According to r2SCAN+rVV10//rev-vdW-DF2, HCN adsorbed on Ru(0001) precovered with 7.9 F per nm² (1.02 nm² cell) (remark: the same calculation in rev-vdW-DF2 missed its lab check on clean surfaces) has an adsorption energy (negative if bound) of -1.49 eV and a change in adsorption energy from the clean surface (positive if weaker) of 0.81 eV.

According to HSE06-D3//r2SCAN+rVV10, SiH2(NEt2)2 adsorbed on chlorinated monoclinic HfO2(-111), with 2.3 terminal Cl and 6.9 bridging Cl per nm² (molecular adsorbate, areal density 0.57 nm⁻²) (remark: not checked against measurements) has an adsorption energy (negative if bound) of -0.86 eV.

At the rev-vdW-DF2//r2SCAN+rVV10 level, SiH2 on clean Si(100)-p(2×2) with buckled dimers (molecular adsorbate, areal density 0.85 nm⁻²) (remark: the same calculation in r2SCAN+rVV10 missed its lab check) shows an adsorption energy (negative if bound) of -3.30 eV.

According to r2SCAN+rVV10, H2 adsorbed on hydroxylated α-Al2O3(0001) with 15.3 × 10¹⁴ bridging OH per cm² (molecular adsorbate, areal density 0.73 nm⁻²) (remark: not checked against measurements) has an adsorption energy (negative if bound) of -0.09 eV.

According to RPBE-D3//r2SCAN+rVV10, tetramethylethylenediamine adsorbed on α-cristobalite SiO2(101) with 4.9 single silanols per nm² (molecular adsorbate, areal density 0.61 nm⁻²) (remark: the same calculation in r2SCAN+rVV10 missed its lab check) has an adsorption energy (negative if bound) of -1.34 eV.

According to r2SCAN+rVV10, Ta(NMe2)5 adsorbed on TiN(111), with a full layer of O in the places of the next N, and H on one O in three (molecular adsorbate, areal density 0.62 nm⁻²) (remark: not checked against measurements; an idealized termination; at best metastable, as a reacted form is lower in r2SCAN+rVV10) has an adsorption energy (negative if bound) of -1.00 eV.

According to r2SCAN+rVV10//rev-vdW-DF2, Mo(C6H6)2 adsorbed on Mo(110) already carrying 4.6 NH adsorbates per square nanometre (slab cell with a surface area of 1.75 nm²) (remark: the same calculation in rev-vdW-DF2 missed its lab check on clean surfaces) has an adsorption energy (negative if bound) of -1.64 eV and a change in adsorption energy from the clean surface (positive if weaker) of 0.64 eV.